- a free-standing (001) film of 2 cation layers cut from tetragonal (P42/nmc) ZrO2, indexed on a 3.6 × 3.6 × 5.2 Å cell, in-plane lattice relaxed, with areas as cut, bare: LDA on r²SCAN+rVV10 geometries (remark: not checked against measurements) surface energy (mean of both faces) 0.96 J/m2, energy relative to the bulk monoclinic (P21/c) phase 831.0 meV per cation, energy of the crystal that it was cut from relative to the bulk monoclinic (P21/c) phase 54.7 meV per cation, magnitude of the difference between its faces' vacuum levels 0.00 eV
- Pca2_1 HfO2 (110) slab in vacuum (4 cation layers), polar c axis, bare surfaces: r²SCAN on r²SCAN+rVV10 geometries (remark: not checked against measurements) surface energy (mean of both faces) 1.74 J/m2, energy relative to the bulk monoclinic (P21/c) phase 1054.2 meV per cation, energy of the crystal that it was cut from relative to the bulk monoclinic (P21/c) phase 61.7 meV per cation, magnitude of the difference between its faces' vacuum levels 0.00 eV